We ran LDA on SnInCu2 (space group Pmmn) (started as P21/m) (remark: doubtful: it includes the strain energy of another functional's geometry) and found that its energy difference ΔE with respect to the Pmmn phase is -0.010 meV per atom.